{"formula": "SrTiO3(100)/CaTiO3(010) interface", "xc": "r2SCAN+rVV10 with HSE06 band edges", "valence band lineup (SrTiO3 measured from CaTiO3) [eV]": 0.509, "conduction band lineup (SrTiO3 measured from CaTiO3) [eV]": -0.0816}
{"formula": "ZrSi2 on GaP(110)", "xc": "r2SCAN with HSE06 band edges", "remark": "this method failed a lab check: a barrier's change between two contacts on one III–V crystal; this method failed a lab check: a barrier's change between two nitrides or other such compounds on Si or Ge", "n-type Schottky barrier [eV]": 1.17, "p-type Schottky barrier [eV]": 1.06}
{"formula": "I41/amd TiO2(112) on I-42d CuBSe2(101)", "xc": "r2SCAN+rVV10", "work of separation [J/m^2]": 0.440, "closest atomic contact across the interface [Å]": 1.41, "interface dipole [eV]": -0.00280}
{"formula": "Dy(0001) on a SrF2(111) substrate", "xc": "r2SCAN+rVV10", "closest atomic contact across the interface [Å]": 2.32, "interface dipole [eV]": 1.74}
{"formula": "Co/a-HfO2 stack", "xc": "r2SCAN with HSE06 band edges", "remark": "a learned potential made the glass; doubtful", "p-type Schottky barrier [eV]": 3.58}
{"formula": "Ir(110) on a Zr5Si3(10-10) substrate, fit 3", "xc": "r2SCAN+rVV10", "work of separation [J/m^2]": 6.14, "closest atomic contact across the interface [Å]": 2.33, "work function of Ir minus that of Zr5Si3 [eV]": 1.21}
{"formula": "Sr2TiO4(001) on a Na3AgO2(001) substrate", "xc": "r2SCAN+rVV10", "work of separation [J/m^2]": 0.972, "closest atomic contact across the interface [Å]": 2.14, "interface dipole [eV]": 1.56}
{"formula": "Pt/BeTe(001) interface", "xc": "r2SCAN with HSE06 band edges", "remark": "this method failed a lab check: a barrier's change between two contacts on one III–V crystal; this method failed a lab check: a barrier's change between two nitrides or other such compounds on Si or Ge", "n-type Schottky barrier [eV]": 2.10, "p-type Schottky barrier [eV]": 0.305}
{"formula": "Ta4CN", "sg": "P2_1/c", "xc": "r2SCAN+rVV10", "theoretical electronic band gap [eV]": 0.00}
{"formula": "Ti2AlC(0001) on a BaSnO3(110) substrate", "xc": "r2SCAN+rVV10", "remark": "this method failed a lab check: work of separation", "work of separation [J/m^2]": 5.18}
{"formula": "Au(100)/CdO(100)", "xc": "r2SCAN+rVV10 with HSE06 band edges", "remark": "this method failed a lab check: a barrier's change between two metals on one substrate", "n-type Schottky barrier [eV]": -0.401, "p-type Schottky barrier [eV]": 1.28}
{"formula": "ZnSe(110) on a cubic GaN(110) substrate", "xc": "r2SCAN+rVV10", "work of separation [J/m^2]": 0.762, "closest atomic contact across the interface [Å]": 1.98, "interface dipole [eV]": 0.775}